DFT results

Calculations on tetragonal ordered Mg0.5Zn0.5Te in P-4m2 (+2.4% biaxial strain in the (110) plane, other dimensions held) with DFT-PBE yield an electron effective mass of 0.12 m_e.
Calculations on monoclinic LuScIn2N4 in Cm with LAK yield an electron effective mass of 0.18 m_e.
With rev-vdW-DF2, we obtain for rhombohedral Lu4Ti3O12 in R-3 (at 16 GPa) an electron effective mass of 1.30 m_e.
With DFT-PBEsol, we obtain for hexagonal SiO2 in P6_322 (+2.4% biaxial strain in the (0001) plane) an electron effective mass of 0.58 m_e. When SiO2 (amorphous) is measured, the electron mass is 0.5 m_e (film, tunnelling effective mass, thermally grown thin oxide, Fowler-Nordheim tunnelling).
Calculations on trigonal ordered In0.5Al0.5YN2 in P3m1 (+1% biaxial strain in the (0001) plane) with DFT (LDA) yield an electron effective mass of 0.17 m_e.
Calculations on Cd2Zn3S5 in R3m with DFT-PBEsol yield an electron effective mass of 0.15 m_e.
With DFT-r2SCAN, we obtain for rhombohedral ordered Mg0.5Zn0.5Si0.5Ge0.5O3 in R3 (+3% biaxial strain in the (0001) plane, other dimensions held) an electron effective mass of 0.31 m_e.
Calculations on cubic Tl2RbBiI6 in Fm-3m with DFT-PBEsol yield an electron effective mass of 0.59 m_e.
Calculations on monoclinic ordered K0.5Na0.5HSe in Pm (on the lattice of KNaH2S2) with revPBE yield an electron effective mass of 0.32 m_e.
With PBEsol+D3(BJ), we obtain for α-NaN3 an electron effective mass of 1.08 m_e.
Calculations on rhombohedral LiAgNb2O6 in R3 (+3.6% biaxial strain in the (0001) plane) with DFT-PBE (remark: doubtful) yield an electron effective mass of 2.10 m_e.
With DFT-PBE, we obtain for InGa2N3 in I-4m2 (-1% uniaxial strain along [001]) an electron effective mass of 0.07 m_e.